Simulation summary

DD-r²SCANH run on cubic perovskite CsSrF3, Ba_Sr center, 1 of 8 replaced finished: calculated widest gap in the density of states around EF = 11.18 eV, calculated energy gap between occupied and unoccupied states = 11.18 eV
DFT-HSE06 run on orthorhombic Ti2FePtSb2 in #43, As_Sb center, 1 of 8 replaced finished: calculated widest gap in the density of states around EF = 1.554 eV, calculated energy gap between occupied and unoccupied states = 1.554 eV